First-principles data

Compound & Symmetry & Method & Remark & Bulk modulus K [GPa] \\
\hline
LaScOs & P4/nmm & PET-MAD-S 1.6 (machine-learned potential) & doubtful: it relaxed to a cell whose proportions differ from the given one's by over 8% & 82 \\
Pb4Se2SnTe3 & R3m & GFN1-xTB (tight binding) & - & 99 \\
intermetallic Ti2Ir3Al & P4/mmm & PET-OMat-S (machine-learned potential) & - & 220 \\
YScGa2O4Se2 & I4mm & SevenNet-0 (machine-learned potential) & - & 87 \\
C2Hf4InSe & P-6m2 & PET-OMAD-S (machine-learned potential) & - & 140 \\
Al3AsP2 & P-4m2 & PET-OMat-S (machine-learned potential) & - & 77 \\
HfCo3B (hafnium cobalt boride) & Pm-3m & HSE06 & - & 245 \\
Er2PdAg & P4/mmm & MACE-MPA-0 (machine-learned potential) & - & 73 \\
In5GaAl2O12 (indium gallium aluminum oxide) & P1 & MACE-MPA-0 (machine-learned potential) & - & 158 \\
Rb2SrSn2Se4 (rubidium strontium tin selenide) & C2/m & PBEsol & - & 22 \\
Zr2MgAl & Pmmm & PBEsol & - & 89 \\
Zr2SnN & R-3m & PET-MAD-S 1.6 (machine-learned potential) & - & 127 \\
ScAl2N3 (scandium aluminum nitride) & I-4m2 & BEEF-vdW & - & 171 \\
intermetallic Ti3GaAl2 & Cmmm & HSE06 & - & 124 \\
intermetallic BaMgZn2Ga2 & P-3m1 & PET-OMat-S (machine-learned potential) & - & 41 \\
intermetallic CaScCu2Al2 & P-3m1 & PBEsol & - & 67 \\
C3Hf2NNb2 & Pmmm & r2SCAN & - & 279 \\
PtPdNi2Si2 (platinum palladium nickel silicide) & P4mm & HSE06 & - & 220 \\
As2Ba2OPb2 & I4/mmm & MACE-MPA-0 (machine-learned potential) & - & 39 \\
intermetallic La2AlPb & Amm2 & MACE-MPA-0 (machine-learned potential) & - & 48 \\
AsSTa & P2_1/c & PBEsol & - & 87 \\
Cd2HgBe2Se5 & R3m & PBEsol & - & 56 \\
TiFeNiSi2 (titanium iron nickel silicide) & I-4m2 & optPBE-vdW & - & 168 \\
WV2S6 (tungsten vanadium sulfide) & R-3 & r2SCAN+rVV10 & - & 49 \\
WPtAl2 & P4/mmm & PBEsol & - & 204 \\
ScCu2GaO4 (scandium copper gallium oxide) & P-3m1 & PET-OMat-S+D3(BJ) (machine-learned potential) & - & 146 \\
AgCl6GeTl & P312 & SevenNet-l3i5 (machine-learned potential) & - & 17 \\
ordered Hf0.5Ti0.5Rh3 & P4/mmm & PET-OMat-S (machine-learned potential) & - & 219 \\
CaCsFH2 & P4/mmm & SOGGA & - & 33 \\
intermetallic RuAg4 & R-3m & MACE-MPA-0 (machine-learned potential) & - & 108 \\
intermetallic TaW3Ni2 & Fmm2 & MACE-MPA-0 (machine-learned potential) & - & 268 \\
As2BeCdSb2Sn2 & Fmm2 & MACE-MPA-0 (machine-learned potential) & - & 50 \\